{"compound": "AlMnSi", "space_group": "No. 129", "method": "optB86b-vdW", "remark": "doubtful: it includes the strain energy of another functional's geometry", "formation enthalpy [eV per atom]": -0.3}
{"compound": "velikite (Cu₂HgS₄Sn)", "method": "HSE06", "formation enthalpy [eV per atom]": -0.4}
{"compound": "MgSTe₃Zn₃", "space_group": "No. 6", "method": "PBEsol+D3(BJ)", "remark": "doubtful: it includes the strain energy of another functional's geometry", "formation enthalpy [eV per atom]": -0.5}
{"compound": "Mo₂S₃Te", "space_group": "No. 12", "system": "two-dimensional (2D) nanosheet, 1 layer thick", "method": "LDA", "remark": "doubtful: it includes the strain energy of another functional's geometry", "formation enthalpy [eV per atom]": -0.9}
{"compound": "Al₅As₄In₃Sb₄", "space_group": "No. 8", "method": "SevenNet-l3i5+D3(BJ) (machine-learned potential)", "formation enthalpy [eV per atom]": 0.0}
{"compound": "Au₅In₂", "space_group": "No. 15", "method": "mBEEF", "remark": "doubtful: it includes the strain energy of another functional's geometry", "formation enthalpy [eV per atom]": -0.2}
{"compound": "Ag₂Se₃Sn", "space_group": "No. 44", "method": "PBEsol", "formation enthalpy [eV per atom]": -0.2}
{"compound": "Mo₂S₆Ti", "space_group": "No. 8", "method": "HSE06+D3(BJ)", "remark": "doubtful: it includes the strain energy of another functional's geometry", "formation enthalpy [eV per atom]": -1.1}
{"compound": "TiMo11", "space_group": "Cmmm", "method": "MACE-MPA-0 (machine-learned potential)", "formation enthalpy [eV per atom]": -0.1}
{"compound": "Se₃Ta₂Te₅", "space_group": "No. 6", "method": "PBEsol", "formation enthalpy [eV per atom]": -0.4}
{"compound": "Ca₆SSe₃Te₂", "space_group": "No. 12", "method": "HSE06", "formation enthalpy [eV per atom]": -2.1}
{"compound": "AlBInP₃", "space_group": "No. 156", "method": "PET-OMAD-S (machine-learned potential)", "formation enthalpy [eV per atom]": -0.1}
{"compound": "PtS₆V₂", "space_group": "No. 12", "system": "two-dimensional (2D) nanosheet, 1 layer thick", "method": "r2SCAN+D3(BJ)", "formation enthalpy [eV per atom]": -0.7}
{"compound": "In₂MgRh₃", "space_group": "No. 164", "method": "PBEsol", "formation enthalpy [eV per atom]": -0.5}
{"compound": "La2Pt2Au", "space_group": "P4/mbm", "method": "r2SCAN+D3(BJ)-ATM", "remark": "doubtful: it includes the strain energy of another functional's geometry", "formation enthalpy [eV per atom]": -1.1}
{"compound": "PtTeY₂", "space_group": "No. 160", "method": "PBEsol", "formation enthalpy [eV per atom]": -1.3}
{"compound": "AlN₂RuTi₄", "space_group": "No. 187", "method": "PBEsol", "formation enthalpy [eV per atom]": -1.2}
{"compound": "AuAlSeS", "space_group": "Cm", "method": "LDA", "formation enthalpy [eV per atom]": -0.6}
{"compound": "AgCu₃Sb₄", "space_group": "No. 8", "method": "r2SCAN-L", "remark": "doubtful: it includes the strain energy of another functional's geometry", "formation enthalpy [eV per atom]": 0.2}
{"compound": "GaIn₃Zn₄Zr₈", "space_group": "No. 71", "method": "MACE-MPA-0 (machine-learned potential)", "formation enthalpy [eV per atom]": -0.3}
{"compound": "AuSbSn₂", "space_group": "No. 160", "method": "PBEsol", "formation enthalpy [eV per atom]": -0.1}
{"compound": "BGaIn₂P₄", "space_group": "No. 25", "method": "r2SCAN+D3(BJ)", "remark": "doubtful: it includes the strain energy of another functional's geometry", "formation enthalpy [eV per atom]": -0.2}
{"compound": "Ca₂MgNZn", "space_group": "No. 123", "method": "r2SCAN", "formation enthalpy [eV per atom]": -0.5}
{"compound": "Ru₃Si₂W", "space_group": "No. 123", "method": "HSE06", "formation enthalpy [eV per atom]": -0.6}
{"compound": "FeNi₅Pt", "space_group": "No. 44", "method": "PBEsol", "formation enthalpy [eV per atom]": 0.0}
{"compound": "BaIrRhSn₂", "space_group": "No. 119", "method": "PBEsol", "formation enthalpy [eV per atom]": -0.5}
{"compound": "KSn2Se2S2", "space_group": "P1", "method": "r2SCAN", "formation enthalpy [eV per atom]": -0.7}
{"compound": "Cd₃Li₂MgSc₂Te₈", "space_group": "No. 5", "method": "PBEsol", "formation enthalpy [eV per atom]": -0.7}
{"compound": "Bi₂NiO₆", "space_group": "No. 136", "method": "r2SCAN", "remark": "doubtful", "formation enthalpy [eV per atom]": -1.0}
{"compound": "Ge4P7N", "space_group": "R3", "method": "r2SCAN", "formation enthalpy [eV per atom]": 0.2}
{"compound": "La₆P₅S", "space_group": "No. 12", "method": "HSE06", "remark": "doubtful: it includes the strain energy of another functional's geometry", "formation enthalpy [eV per atom]": -1.9}
{"compound": "GeSc₂Te", "space_group": "No. 194", "method": "MS-PBEl", "remark": "doubtful: it includes the strain energy of another functional's geometry", "formation enthalpy [eV per atom]": -1.1}